DFT results

the reaction SiBr2Cl2* → SiBrCl2* + Br* on Si-terminated Mo5Si3(110) by harmonic transition-state theory on rev-vdW-DF2 (remark: this method missed its lab check on barriers; DFT didn't follow the whole path) → log10 of the forward rate constant in s⁻¹ (200 °C) 9.5, log10 of the forward rate constant in s⁻¹ (300 °C) 10.1, log10 of the forward rate constant in s⁻¹ (400 °C) 10.5, log10 of the backward rate constant in s⁻¹ (300 °C, per site at unit coverages) -5.7, log10 of the reaction probability per collision from the gas (300 °C) -3.1
the reaction MoCl4* + H* → MoCl3* + HCl* on Si-terminated tetragonal MoSi2(112) by harmonic transition-state theory on r2SCAN+rVV10//rev-vdW-DF2 (remark: the same calculation in rev-vdW-DF2 missed its lab check on barriers; the barrier may be too low, as DFT didn't follow the whole path) → log10 of the forward rate constant in s⁻¹ (200 °C, per site at unit coverages) -4.0, log10 of the forward rate constant in s⁻¹ (300 °C, per site at unit coverages) -0.9, log10 of the forward rate constant in s⁻¹ (400 °C, per site at unit coverages) 1.2, log10 of the backward rate constant in s⁻¹ (300 °C, per site at unit coverages) -4.2
loss of one H atom from adsorbed SiH₂N(CH₃)₂ to the Mo(111) surface, leaving SiHN(CH₃)₂* and H* by harmonic transition-state theory on optB88-vdW//rev-vdW-DF2 (remark: the same calculation in rev-vdW-DF2 missed its lab check on barriers) → log10 of the forward rate constant in s⁻¹ (200 °C) 10.7, log10 of the forward rate constant in s⁻¹ (300 °C) 11.2, log10 of the forward rate constant in s⁻¹ (400 °C) 11.5, log10 of the backward rate constant in s⁻¹ (300 °C, per site at unit coverages) 8.9
the reaction Al(CH3)2BrCl* → Al(CH3)2Br* + Cl* on Al-terminated Al3Ta(110) by harmonic transition-state theory on optB88-vdW//rev-vdW-DF2 (remark: the same calculation in rev-vdW-DF2 missed its lab check on barriers; an earlier saddle may be higher) → log10 of the forward rate constant in s⁻¹ (200 °C) 6.6, log10 of the forward rate constant in s⁻¹ (300 °C) 7.7, log10 of the forward rate constant in s⁻¹ (400 °C) 8.4, log10 of the backward rate constant in s⁻¹ (300 °C, per site at unit coverages) 7.5
*C₂H₂ + *O → *CHC + *OH on Pt(111) by harmonic transition-state theory on rev-vdW-DF2 (remark: this method missed its lab check on barriers) → log10 of the forward rate constant in s⁻¹ (200 °C, per site at unit coverages) -0.9, log10 of the forward rate constant in s⁻¹ (300 °C, per site at unit coverages) 1.6, log10 of the forward rate constant in s⁻¹ (400 °C, per site at unit coverages) 3.4, log10 of the backward rate constant in s⁻¹ (300 °C, per site at unit coverages) 6.6
the reaction CH3CH* + O* → CH2CH* + OH* on Rh(211) by harmonic transition-state theory on rev-vdW-DF2 (remark: this method missed its lab check on barriers) → log10 of the forward rate constant in s⁻¹ (200 °C, per site at unit coverages) 3.2, log10 of the forward rate constant in s⁻¹ (300 °C, per site at unit coverages) 4.7, log10 of the forward rate constant in s⁻¹ (400 °C, per site at unit coverages) 5.8, log10 of the backward rate constant in s⁻¹ (300 °C, per site at unit coverages) 2.1
SiN* → N* + Si* on the Si-terminated (101̄2) surface of TaSi₂ by harmonic transition-state theory on RPBE//rev-vdW-DF2 → log10 of the forward rate constant in s⁻¹ (200 °C) 2.1, log10 of the forward rate constant in s⁻¹ (300 °C) 4.0, log10 of the forward rate constant in s⁻¹ (400 °C) 5.3
the reaction Ni(CH2CHCH2)* → Ni(CH2CHCH)* + H* on Si-terminated NiSi2(111) by harmonic transition-state theory on RPBE//rev-vdW-DF2 (remark: the barrier may be too low, as DFT didn't follow the whole path) → log10 of the forward rate constant in s⁻¹ (200 °C) -6.2, log10 of the forward rate constant in s⁻¹ (300 °C) -2.8, log10 of the forward rate constant in s⁻¹ (400 °C) -0.5, log10 of the backward rate constant in s⁻¹ (300 °C, per site at unit coverages) 5.1
the reaction CH2CHCCH* → CH2CHCC* + H* on Al/Ir-terminated IrAl(110) by harmonic transition-state theory on rev-vdW-DF2 (remark: this method missed its lab check on barriers) → log10 of the forward rate constant in s⁻¹ (200 °C) -0.9, log10 of the forward rate constant in s⁻¹ (300 °C) 1.9, log10 of the forward rate constant in s⁻¹ (400 °C) 3.8, log10 of the backward rate constant in s⁻¹ (300 °C, per site at unit coverages) 5.0, log10 of the reaction probability per collision from the gas (300 °C) 0.0
surface dissociation step CH₃NH* + * → CH₃N* + H* on Al/Rh-terminated RhAl(110) by harmonic transition-state theory on r2SCAN+rVV10//rev-vdW-DF2 (remark: the same calculation in rev-vdW-DF2 missed its lab check on barriers) → log10 of the forward rate constant in s⁻¹ (200 °C) 5.8, log10 of the forward rate constant in s⁻¹ (300 °C) 7.1, log10 of the forward rate constant in s⁻¹ (400 °C) 8.1, log10 of the backward rate constant in s⁻¹ (300 °C, per site at unit coverages) 3.2
CCO* → CO* + C* on Co(0001) by harmonic transition-state theory on rev-vdW-DF2 (remark: this method missed its lab check on barriers) → log10 of the forward rate constant in s⁻¹ (200 °C) 6.0, log10 of the forward rate constant in s⁻¹ (300 °C) 7.2, log10 of the forward rate constant in s⁻¹ (400 °C) 8.0, log10 of the backward rate constant in s⁻¹ (300 °C, per site at unit coverages) 5.2
the reaction CH2C(CH)CH2O* + O* → CH2C(C)CH2O* + OH* on Ru(10-15) by harmonic transition-state theory on optB88-vdW//rev-vdW-DF2 (remark: the same calculation in rev-vdW-DF2 missed its lab check on barriers) → log10 of the forward rate constant in s⁻¹ (200 °C, per site at unit coverages) 1.5, log10 of the forward rate constant in s⁻¹ (300 °C, per site at unit coverages) 3.5, log10 of the forward rate constant in s⁻¹ (400 °C, per site at unit coverages) 5.0, log10 of the backward rate constant in s⁻¹ (300 °C, per site at unit coverages) 0.0
surface dissociation step CH₃CHCH* + * → CH₂CHCH* + H* on Al/Ni-terminated NiAl(110) by harmonic transition-state theory on r2SCAN+rVV10//rev-vdW-DF2 (remark: the same calculation in rev-vdW-DF2 missed its lab check on barriers) → log10 of the forward rate constant in s⁻¹ (200 °C) 0.2, log10 of the forward rate constant in s⁻¹ (300 °C) 2.3, log10 of the forward rate constant in s⁻¹ (400 °C) 3.9, log10 of the backward rate constant in s⁻¹ (300 °C, per site at unit coverages) 3.1
dissociation of adsorbed SiH₃Cl into SiH₂Cl* and H* on Si-terminated CoSi₂(111) by harmonic transition-state theory on optB88-vdW//rev-vdW-DF2 (remark: the same calculation in rev-vdW-DF2 missed its lab check on barriers; DFT didn't follow the whole path) → log10 of the forward rate constant in s⁻¹ (200 °C) 8.8, log10 of the forward rate constant in s⁻¹ (300 °C) 9.5, log10 of the forward rate constant in s⁻¹ (400 °C) 10.0, log10 of the backward rate constant in s⁻¹ (300 °C, per site at unit coverages) 2.8, log10 of the reaction probability per collision from the gas (300 °C) -2.6
the reaction Al(C2H5)3F* + TiF3* → Al(C2H5)2F* + Ti(C2H5)F3* on Al-terminated Al3Ti(110) by harmonic transition-state theory on optB88-vdW//rev-vdW-DF2 (remark: the same calculation in rev-vdW-DF2 missed its lab check on barriers; no saddle was found on the path) → log10 of the forward rate constant in s⁻¹ (200 °C, per site at unit coverages) 10.9, log10 of the forward rate constant in s⁻¹ (300 °C, per site at unit coverages) 11.3, log10 of the forward rate constant in s⁻¹ (400 °C, per site at unit coverages) 11.5, log10 of the backward rate constant in s⁻¹ (300 °C, per site at unit coverages) 6.3
loss of one I atom from adsorbed SiH₃I to the Cu(111) surface, leaving SiH₃* and I* by harmonic transition-state theory on rev-vdW-DF2 (remark: this method missed its lab check on barriers) → log10 of the forward rate constant in s⁻¹ (200 °C) 12.1, log10 of the forward rate constant in s⁻¹ (300 °C) 12.2, log10 of the forward rate constant in s⁻¹ (400 °C) 12.3, log10 of the backward rate constant in s⁻¹ (300 °C, per site at unit coverages) 3.3, log10 of the reaction probability per collision from the gas (300 °C) 0.0